ordered NiGe0.5Si0.5 (P21/m) / r²SCAN / elastic constant (C11) 263 GPa / elastic constant (C12) 160 GPa / elastic constant (C13) 104 GPa / elastic constant (C22) 213 GPa / elastic constant (C23) 129 GPa / elastic constant (C33) 216 GPa
Hf3GeN (Cmcm) / r²SCAN / elastic constant (C44) 85.4 GPa / elastic constant (C55) 134 GPa / elastic constant (C66) 147 GPa